Simulation summary

formula  symmetry  functional  result
C₆H₄CuN₆O₄  C2/m, #12  r²SCAN+rVV10  mean Bader charge on copper atoms 1.18 e; mean Bader charge on carbon atoms 0.50 e; mean Bader charge on oxygen atoms -0.51 e; mean Bader charge on nitrogen atoms -0.45 e; mean Bader charge on hydrogen atoms 0.14 e
Ti2GeO6  Ibam  DFT-r2SCAN  mean Bader charge on titanium atoms 2.31 e; mean Bader charge on germanium atoms 2.57 e; mean Bader charge on oxygen atoms -1.20 e
Mg3ZnGa12  P4/mmm  DFT-r2SCAN  mean Bader charge on magnesium atoms 1.58 e; mean Bader charge on zinc atoms 0.12 e; mean Bader charge on gallium atoms -0.40 e
Nb4Mn3Ru  Pmmm  DFT-r2SCAN  mean Bader charge on niobium atoms 0.85 e; mean Bader charge on manganese atoms -0.67 e; mean Bader charge on ruthenium atoms -1.37 e
La₃GeSb  Cmcm, #63  r²SCAN+rVV10  mean Bader charge on lanthanum atoms 1.21 e; mean Bader charge on germanium atoms -1.91 e; mean Bader charge on antimony atoms -1.73 e
NbCuF₆  R3̄, #148  DFT-r2SCAN  mean Bader charge on copper atoms 1.04 e; mean Bader charge on niobium atoms 3.06 e; mean Bader charge on fluorine atoms -0.68 e
Au₂Cs₆BrCl₃  C2/m, #12  r²SCAN+rVV10  mean Bader charge on cesium atoms 0.83 e; mean Bader charge on gold atoms -0.78 e; mean Bader charge on bromine atoms -0.83 e; mean Bader charge on chlorine atoms -0.85 e
TlCrWO6  P312  r²SCAN+U  mean Bader charge on thallium atoms 1.78 e; mean Bader charge on chromium atoms 1.89 e; mean Bader charge on tungsten atoms 3.21 e; mean Bader charge on oxygen atoms -1.15 e
Bi₆In₁₂Ag  R3̄, #148  r²SCAN+rVV10  mean Bader charge on silver atoms -0.14 e; mean Bader charge on indium atoms 0.14 e; mean Bader charge on bismuth atoms -0.25 e
double perovskite IrMgPr₂O₆  -  DFT-r2SCAN  mean Bader charge on praseodymium atoms 2.21 e; mean Bader charge on magnesium atoms 1.76 e; mean Bader charge on iridium atoms 1.69 e; mean Bader charge on oxygen atoms -1.31 e
PaCdKCl₆  P3̄1c, #163  r²SCAN+rVV10  mean Bader charge on potassium atoms 0.86 e; mean Bader charge on cadmium atoms 0.85 e; mean Bader charge on protactinium atoms 2.44 e; mean Bader charge on chlorine atoms -0.69 e
C10H10N2NiS8  P21/c  r²SCAN+rVV10  mean Bader charge on nitrogen atoms -1.28 e; mean Bader charge on hydrogen atoms 0.05 e; mean Bader charge on nickel atoms 0.58 e; mean Bader charge on carbon atoms 0.01 e; mean Bader charge on sulfur atoms 0.18 e
BiGa₂Au₃  Pmmn, #59  DFT-r2SCAN  mean Bader charge on gold atoms -0.64 e; mean Bader charge on gallium atoms 0.65 e; mean Bader charge on bismuth atoms 0.60 e
TiBa₂As₂  Ibam, #72  r²SCAN+rVV10  mean Bader charge on barium atoms 1.20 e; mean Bader charge on titanium atoms 1.22 e; mean Bader charge on arsenic atoms -1.81 e
Zn₄Pt₃RhSr₂  P4̄m2, #115  DFT-r2SCAN  mean Bader charge on strontium atoms 1.43 e; mean Bader charge on rhodium atoms -0.60 e; mean Bader charge on platinum atoms -1.19 e; mean Bader charge on zinc atoms 0.33 e
BiCaNaBr₆  P3̄1c, #163  r²SCAN+rVV10  mean Bader charge on sodium atoms 0.88 e; mean Bader charge on calcium atoms 1.56 e; mean Bader charge on bismuth atoms 1.54 e; mean Bader charge on bromine atoms -0.66 e
Sc₆CaSe₈  Fm3̄m, #225  DFT-r2SCAN  mean Bader charge on calcium atoms 1.41 e; mean Bader charge on scandium atoms 1.67 e; mean Bader charge on selenium atoms -1.43 e
In₃YLa₅  P6₃/mcm, #193  DFT-r2SCAN  mean Bader charge on lanthanum atoms 0.87 e; mean Bader charge on yttrium atoms 1.28 e; mean Bader charge on indium atoms -1.88 e
CCl₃F  Pbca, #61  r²SCAN+rVV10  mean Bader charge on carbon atoms 1.06 e; mean Bader charge on chlorine atoms -0.13 e; mean Bader charge on fluorine atoms -0.66 e
Lu(CO₃)(OH)  P2₁2₁2₁, #19  DFT-r2SCAN  mean Bader charge on lutetium atoms 2.30 e; mean Bader charge on hydrogen atoms 0.59 e; mean Bader charge on carbon atoms 2.38 e; mean Bader charge on oxygen atoms -1.32 e
ordered Ti₂Ga₂.₅Al₀.₅  P4/m, #83  DFT-r2SCAN  mean Bader charge on titanium atoms 0.99 e; mean Bader charge on gallium atoms -0.85 e; mean Bader charge on aluminum atoms 0.30 e
Li₁₂Na₃CsGe₄O₁₆  I4/m, #87  DFT-r2SCAN  mean Bader charge on cesium atoms 0.83 e; mean Bader charge on sodium atoms 0.88 e; mean Bader charge on lithium atoms 0.89 e; mean Bader charge on germanium atoms 2.36 e; mean Bader charge on oxygen atoms -1.48 e
V₃SiS₆  P6₃/mcm, #193  DFT-r2SCAN  mean Bader charge on vanadium atoms 1.39 e; mean Bader charge on silicon atoms 2.03 e; mean Bader charge on sulfur atoms -1.03 e
BiSn₂Ca₂  P4/mbm, #127  r²SCAN+rVV10  mean Bader charge on calcium atoms 1.38 e; mean Bader charge on tin atoms -1.11 e; mean Bader charge on bismuth atoms -0.53 e
Al₉Ni₄Y₁₁  Cmmm, #65  DFT-r2SCAN  mean Bader charge on yttrium atoms 1.43 e; mean Bader charge on nickel atoms -1.61 e; mean Bader charge on aluminum atoms -1.03 e
SnAg₂La₂  Immm, #71  DFT-r2SCAN  mean Bader charge on lanthanum atoms 1.35 e; mean Bader charge on silver atoms -0.91 e; mean Bader charge on tin atoms -0.88 e
Pt₄NiFe₃  Pmma, #51  DFT-r2SCAN  mean Bader charge on iron atoms 0.82 e; mean Bader charge on nickel atoms 0.32 e; mean Bader charge on platinum atoms -0.69 e
NpCs₂O₂F₄  C2/m, #12  r²SCAN+U  mean Bader charge on cesium atoms 0.93 e; mean Bader charge on neptunium atoms 2.99 e; mean Bader charge on oxygen atoms -0.92 e; mean Bader charge on fluorine atoms -0.75 e
barium pyrovanadate  P1̄, #2  DFT-r2SCAN  mean Bader charge on barium atoms 1.66 e; mean Bader charge on vanadium atoms 2.26 e; mean Bader charge on oxygen atoms -1.12 e
AlZn₃Sc₃  Imm2, #44  DFT-r2SCAN  mean Bader charge on scandium atoms 1.39 e; mean Bader charge on zinc atoms -1.39 e; mean Bader charge on aluminum atoms 0.02 e
Co₄Mn₃As  I4/mmm, #139  DFT-r2SCAN  mean Bader charge on manganese atoms 0.54 e; mean Bader charge on cobalt atoms -0.30 e; mean Bader charge on arsenic atoms -0.41 e
Ni₄YbP₂  P4₂/mnm, #136  DFT-r2SCAN  mean Bader charge on ytterbium atoms 1.47 e; mean Bader charge on nickel atoms 0.01 e; mean Bader charge on phosphorus atoms -0.75 e